compound; method; energy change from the start [eV]
SiC: 4H-SiC with 3 O added and 1 C removed, in charge state +2, structure 026ef9; r2SCAN; -2.60